DFT results

an interstitial N2 molecule in amorphous In-Ga oxide (In:Ga = 3:1) (at a site beside a void where it rests at charge 0 as an N2 molecule, with N bonded to no metal, and N bonded to no metal, Fermi level at the conduction band minimum, against N2 gas) was studied in r2SCAN meta-GGA (remark: a learned potential made the glass; not checked against measurements; without dispersion; one site in one model), where its formation energy (charge 0) equals 1.18 eV.